1. LuZr (Cm), -1.6% strain applied along the [010] axis: PET-OMAD-S (machine-learned potential) elastic strain energy 1.655 meV per atom, uniaxial stress (tension positive) -1.397 GPa
2. Sn₂GeSiO₈ (Pmmm): rSCAN (remark: doubtful: it includes the strain energy of another functional's geometry) formation energy from the elements -1.98 eV/atom
3. ScAlN₂ (R3m), lattice parameters set to GaAlN₂ values: PET-OMat-S (machine-learned potential) lowest optical phonon frequency at Γ (imaginary shown as negative) 156.8 cm-1
4. cubic Mn3Ga (Fm-3m): PET-OMat-S (machine-learned potential) (remark: not the ground state) longitudinal sound speed in the polycrystalline material 5.345 km/s, transverse elastic wave velocity in the polycrystal 2.754 km/s, Debye temperature derived from elastic moduli 400.5 K
5. YInN₂ (P4/mmm), -1% strain applied along the [110] axis: GGA-PBE cell volume per atom 13.9 Å^3/atom
6. TiGe (P4/nmm), on the lattice of TiCu: GGA-PBE density of states at the Fermi level 1.031 states/eV per atom, mean Fermi velocity ⟨vF⟩ 3.533 10⁵ m/s
7. Mo₂S₃Se (P3m1): PBE+D3(BJ) cell volume per atom 17.9 Å^3/atom
8. Co3Ni2Cu (P-3m1): rSCAN N(E) within ~0.2 eV of EF 0.875 states/eV per atom, spin polarisation near the Fermi level -67.72 %, highest spin magnetic moment among all atomic sites 1.975 Bohr magnetons
9. InCrBr₃ (P2₁/c), -1.5% (001) biaxial strain: rev-vdW-DF2 total magnetic moment per atom 0.80 μB per atom
10. WC-type MoN (P-6m2): rSCAN N(E) within ~0.2 eV of EF 0.550 states/eV per atom, mean Fermi velocity ⟨vF⟩ 6.243 10⁵ m/s
11. AgCuAl₂ (P6̄m2), +1% (101̄0) biaxial strain: BLYP N(E) within ~0.2 eV of EF 0.251 states/eV per atom
12. MgTe (Fm3̄m): GGA-PBEsol bulk elastic modulus 50 GPa
13. Os3NiSb3As5 (Pm), -1% biaxial strain in the (001) plane: GGA-PBE (remark: doubtful) N(E) within ~0.4 eV of EF 0.270 states/eV per atom
14. SnSi3 (P3m1), +0.8% uniaxial strain along [11-20]: PET-OMAD-S (machine-learned potential) elastic strain energy 0.408 meV per atom, uniaxial stress (tension positive) 0.720 GPa
15. ScInGaN₃ (P3m1), -2.4% (101̄0) biaxial strain: WC effective mass of electrons 0.40 m0
16. MoVS₄ (P6̄m2): rev-vdW-DF2 total magnetic moment per atom 0.12 μB per atom
17. PbZnSSe (P-6m2): rev-vdW-DF2 crystal density 5.388 g/cm3, nearest-neighbor distance averaged over all atoms 2.530 Å, unit-cell parameter a 4.031 Å, cell length c 16.80 Å, average of the 3 shortest interatomic distances from the Pb site 2.723 Å
18. Mn₅Ga₂C₃ (R3m): GGA-PBE formation energy from the elements -0.08 eV/atom
19. CsCrP₂Se₇ (C2), -0.5% strain applied along the [100] axis: GGA-PBE highest spin magnetic moment among all atomic sites 2.842 Bohr magnetons, elastic strain energy 0.109 meV per atom, uniaxial stress (tension positive) -0.210 GPa
20. MnFeAs (P6̄2m): GGA-PBEsol total magnetic moment per atom 1.47 μB per atom
21. BiSbS₃, free-standing 2D crystal: GGA-PBEsol (remark: doubtful) ionization potential (IP) 6.03 eV
22. GaBP₂ (R3m), -1.6% (0001) biaxial strain: r²SCAN+D3(BJ) directionally averaged hole effective mass (harmonic mean) 0.267 m0
23. Ni₃Sn₂Sb₂ (C2/m), -0.5% strain applied along the [001] axis: GGA-PBE cell volume per atom 18.6 Å^3/atom
24. YLuO3 (P63/mmc), -3.6% uniaxial strain along [0001]: GGA-PBEsol elastic strain energy 10.62 meV per atom, uniaxial stress (tension positive) -6.223 GPa